[scalar-relativistic LDA] two-atom system of uncharged Ca and Hg in free space, lowest-lying state found, measured from the free-atom dissociation limit (remark: not checked against measurements): interaction energy (1.3 Å apart) = 49.37 eV, interaction energy (1.4 Å apart) = 33.77 eV, interaction energy (1.5 Å apart) = 23.45 eV, interaction energy (1.6 Å apart) = 16.53 eV, interaction energy (1.8 Å apart) = 8.277 eV, interaction energy (2 Å apart) = 4.216 eV
[scalar-relativistic r2SCAN] two-atom system of uncharged Be and N in free space, lowest-lying state found, measured from the free-atom dissociation limit (remark: not checked against measurements): interaction energy (0.6 Å apart) = 54.27 eV, interaction energy (0.7 Å apart) = 35.09 eV, interaction energy (0.8 Å apart) = 20.85 eV, interaction energy (0.9 Å apart) = 10.95 eV, interaction energy (1 Å apart) = 4.955 eV, interaction energy (1.1 Å apart) = 1.564 eV
[scalar-relativistic ωB97M-V] two-atom system of uncharged Mo and Xe in free space, lowest-lying state found, measured from the free-atom dissociation limit (remark: not checked against measurements): interaction energy (1.4 Å apart) = 60.31 eV, interaction energy (1.5 Å apart) = 40.95 eV, interaction energy (1.6 Å apart) = 27.95 eV, interaction energy (1.8 Å apart) = 13.12 eV, interaction energy (2 Å apart) = 6.206 eV, interaction energy (2.2 Å apart) = 3.056 eV
[scalar-relativistic LDA] two-atom system of uncharged Co and Au in free space, lowest-lying state found, measured from the free-atom dissociation limit (remark: not checked against measurements): interaction energy (0.35 Å apart) = 7572.0 eV, interaction energy (0.4 Å apart) = 5132.3 eV, interaction energy (0.45 Å apart) = 3604.4 eV, interaction energy (0.5 Å apart) = 2597.4 eV, interaction energy (0.6 Å apart) = 1385.3 eV, interaction energy (0.7 Å apart) = 755.4 eV
[scalar-relativistic r2SCAN] two-atom system of uncharged Mo and Pt in free space, lowest-lying state found, measured from the free-atom dissociation limit (remark: not checked against measurements): interaction energy (0.35 Å apart) = 10921.9 eV, interaction energy (0.4 Å apart) = 7500.3 eV, interaction energy (0.45 Å apart) = 5224.5 eV, interaction energy (0.5 Å apart) = 3703.1 eV, interaction energy (0.6 Å apart) = 2005.7 eV, interaction energy (0.7 Å apart) = 1159.6 eV
[scalar-relativistic CCSD(T)] two-atom system of uncharged C and Na in free space, lowest-lying state found, measured from the free-atom dissociation limit (remark: not checked against measurements): interaction energy (1.3 Å apart) = 6.664 eV, interaction energy (1.4 Å apart) = 4.522 eV, interaction energy (1.5 Å apart) = 2.383 eV, interaction energy (1.6 Å apart) = 0.828 eV, interaction energy (1.8 Å apart) = -0.980 eV, interaction energy (2 Å apart) = -1.724 eV
[scalar-relativistic LDA] two-atom system of uncharged Co and Te in free space, lowest-lying state found, measured from the free-atom dissociation limit (remark: not checked against measurements): interaction energy (0.3 Å apart) = 8696.9 eV, interaction energy (0.35 Å apart) = 5861.6 eV, interaction energy (0.4 Å apart) = 4095.5 eV, interaction energy (0.45 Å apart) = 2943.1 eV, interaction energy (0.5 Å apart) = 2105.4 eV, interaction energy (0.6 Å apart) = 1122.1 eV
[scalar-relativistic MP2] an isolated pair of neutral Fe and Sn atoms, lowest electronic state found, relative to the separate atoms (remark: not checked against measurements; far from CCSD(T), as second order isn't enough): interaction energy (1.4 Å apart) = 24.63 eV
[scalar-relativistic ωB97M-V] two-atom system of uncharged Ir and Pb in free space, lowest-lying state found, measured from the free-atom dissociation limit (remark: not checked against measurements; lacks spin-orbit coupling, which matters here): interaction energy (1.2 Å apart) = 155.4 eV, interaction energy (1.3 Å apart) = 100.9 eV, interaction energy (1.4 Å apart) = 65.48 eV, interaction energy (1.5 Å apart) = 41.52 eV, interaction energy (1.6 Å apart) = 25.78 eV, interaction energy (1.8 Å apart) = 8.652 eV
[scalar-relativistic ωB97M-V] an isolated pair of neutral Tl atoms, lowest electronic state found, relative to the separate atoms (remark: not checked against measurements; lacks spin-orbit coupling, which matters here): interaction energy (1.2 Å apart) = 177.4 eV, interaction energy (1.3 Å apart) = 116.9 eV, interaction energy (1.4 Å apart) = 76.52 eV, interaction energy (1.5 Å apart) = 50.00 eV, interaction energy (1.6 Å apart) = 32.64 eV, interaction energy (1.8 Å apart) = 13.68 eV
[scalar-relativistic ωB97M-V] two-atom system of uncharged Sc and Ir in free space, lowest-lying state found, measured from the free-atom dissociation limit (remark: not checked against measurements; lacks spin-orbit coupling, which matters here): interaction energy (1 Å apart) = 134.2 eV, interaction energy (1.1 Å apart) = 80.08 eV, interaction energy (1.2 Å apart) = 46.80 eV, interaction energy (1.3 Å apart) = 26.06 eV, interaction energy (1.4 Å apart) = 13.25 eV, interaction energy (1.5 Å apart) = 5.485 eV
[scalar-relativistic CCSD(T)] an isolated pair of neutral Pd and W atoms, lowest electronic state found, relative to the separate atoms (remark: not checked against measurements; lacks spin-orbit coupling, which matters here): interaction energy (1.8 Å apart) = 2.117 eV
[scalar-relativistic ωB97M-V] two-atom system of uncharged Ca and Os in free space, lowest-lying state found, measured from the free-atom dissociation limit (remark: not checked against measurements; lacks spin-orbit coupling, which matters here): interaction energy (1 Å apart) = 137.1 eV, interaction energy (1.1 Å apart) = 84.91 eV, interaction energy (1.2 Å apart) = 52.67 eV, interaction energy (1.3 Å apart) = 32.28 eV, interaction energy (1.4 Å apart) = 19.37 eV, interaction energy (1.5 Å apart) = 11.36 eV
[scalar-relativistic MP2] two-atom system of uncharged Be and Rh in free space, lowest-lying state found, measured from the free-atom dissociation limit (remark: not checked against measurements): interaction energy (0.9 Å apart) = 45.22 eV, interaction energy (1 Å apart) = 26.28 eV, interaction energy (1.1 Å apart) = 14.95 eV, interaction energy (1.2 Å apart) = 8.235 eV, interaction energy (1.3 Å apart) = 3.925 eV, interaction energy (1.4 Å apart) = 0.934 eV
[scalar-relativistic ωB97M-V] two-atom system of uncharged Mn and Co in free space, lowest-lying state found, measured from the free-atom dissociation limit (remark: not checked against measurements): interaction energy (2 Å apart) = 0.752 eV
[scalar-relativistic ωB97M-V] two-atom system of uncharged Te and Ta in free space, lowest-lying state found, measured from the free-atom dissociation limit (remark: not checked against measurements): interaction energy (0.4 Å apart) = 8278.5 eV, interaction energy (0.45 Å apart) = 5708.8 eV, interaction energy (0.5 Å apart) = 4065.7 eV, interaction energy (0.6 Å apart) = 2215.1 eV, interaction energy (0.7 Å apart) = 1266.6 eV, interaction energy (0.8 Å apart) = 747.3 eV
[scalar-relativistic CCSD(T)] two-atom system of uncharged Na and Zr in free space, lowest-lying state found, measured from the free-atom dissociation limit (remark: not checked against measurements): interaction energy (1.3 Å apart) = 27.46 eV, interaction energy (1.4 Å apart) = 18.81 eV, interaction energy (1.5 Å apart) = 12.80 eV, interaction energy (1.6 Å apart) = 8.801 eV
[scalar-relativistic Hartree-Fock] two-atom system of uncharged B and Zn in free space, lowest-lying state found, measured from the free-atom dissociation limit (remark: not checked against measurements): interaction energy (0.35 Å apart) = 851.6 eV, interaction energy (0.4 Å apart) = 616.7 eV, interaction energy (0.45 Å apart) = 453.8 eV, interaction energy (0.5 Å apart) = 334.2 eV, interaction energy (0.6 Å apart) = 180.7 eV, interaction energy (0.7 Å apart) = 102.8 eV
[scalar-relativistic LDA] two-atom system of uncharged H and Cs in free space, lowest-lying state found, measured from the free-atom dissociation limit (remark: not checked against measurements): interaction energy (0.6 Å apart) = 90.12 eV, interaction energy (0.7 Å apart) = 57.34 eV, interaction energy (0.8 Å apart) = 37.09 eV, interaction energy (0.9 Å apart) = 24.43 eV, interaction energy (1 Å apart) = 16.30 eV, interaction energy (1.1 Å apart) = 11.10 eV
[scalar-relativistic MP2] an isolated pair of neutral Br and Au atoms, lowest electronic state found, relative to the separate atoms (remark: not checked against measurements): interaction energy (2.2 Å apart) = -2.620 eV
[scalar-relativistic r2SCAN] two-atom system of uncharged C and Ge in free space, lowest-lying state found, measured from the free-atom dissociation limit (remark: not checked against measurements): interaction energy (1.5 Å apart) = -2.184 eV
[scalar-relativistic PBE0] two-atom system of uncharged Ta and W in free space, lowest-lying state found, measured from the free-atom dissociation limit (remark: not checked against measurements; lacks spin-orbit coupling, which matters here): interaction energy (1.1 Å apart) = 153.1 eV, interaction energy (1.2 Å apart) = 90.61 eV, interaction energy (1.3 Å apart) = 52.58 eV, interaction energy (1.4 Å apart) = 29.28 eV, interaction energy (1.5 Å apart) = 15.15 eV, interaction energy (1.6 Å apart) = 6.824 eV
[scalar-relativistic Hartree-Fock] two-atom system of uncharged Co and Ag in free space, lowest-lying state found, measured from the free-atom dissociation limit (remark: not checked against measurements): interaction energy (0.7 Å apart) = 579.9 eV, interaction energy (0.8 Å apart) = 342.5 eV, interaction energy (0.9 Å apart) = 213.9 eV, interaction energy (1 Å apart) = 138.1 eV, interaction energy (1.1 Å apart) = 90.52 eV, interaction energy (1.2 Å apart) = 60.78 eV
[scalar-relativistic Hartree-Fock] two-atom system of uncharged Be and In in free space, lowest-lying state found, measured from the free-atom dissociation limit (remark: not checked against measurements): interaction energy (1.5 Å apart) = 6.946 eV, interaction energy (1.6 Å apart) = 4.855 eV, interaction energy (1.8 Å apart) = 2.327 eV, interaction energy (2 Å apart) = 1.089 eV, interaction energy (2.2 Å apart) = 0.300 eV, interaction energy (2.4 Å apart) = -0.011 eV